First-principles data

crystal & symmetry & case & functional & remark & result \\
\hline
ScNi$_3$Si$_2$ & C2/m & (11-3)-oriented surface & BEEF-vdW, on RPBE's structures & - & adsorption energy of OH by BEEF-vdW -1.16 eV; adsorption energy of Cl by BEEF-vdW -1.77 eV; adsorption energy of Cl less that of OH by BEEF-vdW -0.62 eV \\
Au6Zn8Sn & R-3 & (11-23) surface & BEEF-vdW, on RPBE's structures & - & adsorption energy of OH by BEEF-vdW 0.18 eV; adsorption energy of Cl by BEEF-vdW -0.79 eV; adsorption energy of Cl less that of OH by BEEF-vdW -0.97 eV \\
Na$_6$CuGe$_2$ & R-3m & (0001)-oriented surface & BEEF-vdW, on RPBE's structures & relaxed again to a volume 9% larger than its try's & adsorption energy of OH by BEEF-vdW -1.45 eV; adsorption energy of OOH by BEEF-vdW 1.65 eV; adsorption energy of OH less that of OOH by BEEF-vdW -3.10 eV \\
BaAu$_2$Zn$_3$ & C2/m & (001)-oriented surface & BEEF-vdW, on RPBE's structures & - & adsorption energy of OH by BEEF-vdW -1.75 eV; adsorption energy of Cl by BEEF-vdW -2.70 eV; adsorption energy of Cl less that of OH by BEEF-vdW -0.96 eV \\
Lu2Cu2In & P4/mbm & (201) surface & BEEF-vdW, on RPBE's structures & - & adsorption energy of OH by BEEF-vdW -2.00 eV; adsorption energy of Cl by BEEF-vdW -2.42 eV; adsorption energy of Cl less that of OH by BEEF-vdW -0.42 eV \\
Nd$_2$Au$_2$Zn$_{15}$ & R-3m & (0001)-oriented surface & BEEF-vdW, on RPBE's structures & - & adsorption energy of OH by BEEF-vdW -1.02 eV; adsorption energy of Cl by BEEF-vdW -1.74 eV; adsorption energy of Cl less that of OH by BEEF-vdW -0.72 eV \\
SrCu$_3$Ga$_2$ & Cmcm & (110)-oriented surface & BEEF-vdW, on RPBE's structures & relaxed again to a volume 8% larger than its try's & adsorption energy of OH by BEEF-vdW -1.34 eV; adsorption energy of Cl by BEEF-vdW -2.33 eV; adsorption energy of Cl less that of OH by BEEF-vdW -0.99 eV \\
NiCu3 & Pm-3m & (111) surface & BEEF-vdW, on RPBE's structures & relaxed again to a volume 8% larger than its try's & adsorption energy of OH by BEEF-vdW 0.01 eV; adsorption energy of Cl by BEEF-vdW -1.11 eV; adsorption energy of Cl less that of OH by BEEF-vdW -1.12 eV \\
Nb4Cu3 & P6/mmm & (0001) surface & BEEF-vdW, on RPBE's structures & - & adsorption energy of OH by BEEF-vdW -1.85 eV; adsorption energy of Cl by BEEF-vdW -2.58 eV; adsorption energy of Cl less that of OH by BEEF-vdW -0.72 eV \\